According to r2SCAN, Sc₂GeO₅ (C2/c) has an a of 10.92 angstrom, a b-axis length of 10.49 angstrom, a c of 10.65 angstrom, a mass per unit volume of 3.968 g/cc, a mean nearest-neighbour (NN) spacing of 1.866 angstrom and a β (conventional cell) of 93.47 degrees. According to PBEsol, Co₂O₃ (dicobalt trioxide) (Ia3̄) (constrained to the Mn₂O₃ lattice) has a wavenumber of the lowest-lying optical phonon at the Brillouin zone centre (negative if imaginary) of 17.90 1/cm. At the PBEsol level, MnCo₄In₃ (R3̄m) shows a volume per atom of 13.7 Å3/atom. At the SCAN level, InAlO₃ (R3c) (-1.5% biaxial strain parallel to (0001)) shows a volume per atom of 9.9 Å3/atom. At the r2SCAN level, CsHS (cesium bisulfide) (P2₁/m) (remark: doubtful) shows a directionally averaged hole effective mass (harmonic mean) of 1.315 m_e. According to PET-MAD-S 1.6 (machine-learned potential), LiAgSn₂Te₂F₂ (P4̄m2) (remark: without LO-TO splitting) has a highest optical phonon frequency at Γ of 297 1/cm. At the HSE06 level, Na₂SrSnSe₄ (I4̄2m) shows a calculated band gap of 2.74 eV. At the PBEsol level, Rb₂PbHfSe₄ (P1̄) (P1̄-type ordering) (remark: doubtful) shows a directionally averaged hole effective mass (harmonic mean) of 0.558 m_e. According to HSE06, Ba₂CuAgSb₂ (P6̄m2) (+1% [112̄0] uniaxial strain) has a calculated smallest valence-to-conduction band gap at the same k-point of 0.961 eV, an E_strain of 0.863 meV per atom and a uniaxial tensile stress (negative in compression) of 0.866 GPa. According to r2SCAN, Sr₂Pd₃ZnGa₄ (P4̄m2) has a volume per atom of 20.0 Å3/atom. According to WC, Pd₂NiIn (P4/mmm) (constrained to the Pd₂AuIn lattice) has an electronic DOS in a window of about ±0.2 eV centered on the Fermi energy of 1.001 states/eV per atom, an average v_F of 2.526 10⁵ m/s, a spin polarization near E_F of -55.62 % and a highest spin moment of any atom of 0.493 μ_B. At the r2SCAN level, ZnTe (zinc telluride) shows a calculated smallest valence-to-conduction band gap at the same k-point of 1.798 eV. Experiment gives ZnTe (F-43m) a band gap of 2.26 eV (bulk). At the HSE06 level, weberite-type La₃NbO₇ (Pnma) (+1.2% biaxial strain parallel to (100)) (remark: doubtful) shows a m_e* of 1.57 m_e. According to PET-OMat-S (machine-learned potential), Mg2Hg4Se4TeS (Cm) has a volume per atom of 29.8 Å3/atom. According to HSE06, FrLiHgSe2 (I-4m2) has a calculated smallest valence-to-conduction band gap at the same k-point of 1.615 eV and a median optical transition energy of 6.109 eV. According to PBEsol, CuInW₂Se₈ (C2/c) has a volume per atom of 22.4 Å3/atom. At the rVV10 level, TaW₃Se₅Te₃ (P3m1) shows a volume per atom of 23.7 Å3/atom. According to DD-RSH-CAM, Ga₂Al₂NP₃ (Cm) (+1% biaxial strain parallel to (100)) has a calculated smallest valence-to-conduction band gap at the same k-point of 1.235 eV. According to PBEsol, Bi2LaInO6 (R3) (remark: doubtful) has a directionally averaged hole effective mass (harmonic mean) of 3.667 m_e. At the PET-OMat-S (machine-learned potential) level, Sc2Pt2Al (Immm) shows a shear modulus (VRH average) of 42.71 GPa, an aggregate Young's modulus Y (VRH) of 115.1 GPa, a Hill-averaged Poisson ratio of 0.348, a polycrystalline P-wave velocity of 4.481 km/s, a v_t (polycrystal) of 2.165 km/s and an elastic Debye temperature θ_D of 274.0 K. At the PET-OMat-S (machine-learned potential) level, CaMn2Sn2 (I4/mmm) (remark: not the ground state; doubtful: it relaxed to a cell whose proportions differ from the given one's by over 8%; without LO-TO splitting) shows a highest optical phonon frequency at Γ of 203 1/cm. According to r²SCAN+D3(BJ), C12F8N4S2 (C2/m) has a volume per atom of 12.7 Å3/atom. At the vdW-DF-cx level, Rb2Ge3Te5 (C2/m) shows a formation energy per atom of -0.45 eV per atom. At the MS-B86bl level, ZrSnSi₂O₈ (I4̄) (+3% biaxial strain parallel to (001)) shows a volume per atom of 10.3 Å3/atom. At the r2SCAN level, Pd₃Mg (I4/mmm) shows a volume per atom of 15.3 Å3/atom. According to r2SCAN, CuAu-ordered CuInS2 (P-4m2) (+0.8% biaxial strain in the (001) plane) has an absorption edge at α = 10 μm⁻¹ of 1.894 eV, an optical reflectivity at a wavelength of 589 nm of 25.80 %, a real part of the complex refractive index at 589 nm of 2.865, an optical constant k at λ = 589 nm of 0.711, a real part of the complex refractive index at 193 nm of 2.066 and an optical constant k at λ = 193 nm of 1.955. In experiments on unstrained CuInS2 (chalcopyrite, I-42d), the refractive index is 2.6. At the r2SCAN level, Hf₆HgBi₂ (P6̄2m) shows an electronic DOS in a window of about ±0.2 eV centered on the Fermi energy of 0.505 states/eV per atom. According to HSE06, PbMoF₆ (P312) (+3% [0001] uniaxial strain) has an a of 5.409 angstrom, a c of 5.553 angstrom, a mass per unit volume of 4.923 g/cc, a mean nearest-neighbour (NN) spacing of 2.026 angstrom, a minimum distance from F to its nearest neighbors of 1.960 angstrom and a longest center-to-vertex distance in the F coordination polyhedron of 1.960 angstrom. According to r2SCAN, Ta₃CrW₂C₃ (P3m1) has a volume per atom of 12.7 Å3/atom. At the HSE06 level, CdGd3O (R-3m) (-1% uniaxial strain along [0001]) shows an electronic DOS in a window of about ±0.4 eV centered on the Fermi energy of 0.480 states/eV per atom and a highest spin moment of any atom of 7.087 μ_B. At the mBEEF level, W2Co3NiSi6 (R3m) shows a calculated band gap of 0.00 eV. At the vdW-DF2 level, HfTa2TiO8 (P2/m) shows an optical reflectivity at a wavelength of 589 nm of 5.895 %, a real part of the complex refractive index at 589 nm of 1.639, an optical constant k at λ = 589 nm of 0.043, a real part of the complex refractive index at 193 nm of 1.890 and an optical constant k at λ = 193 nm of 1.088.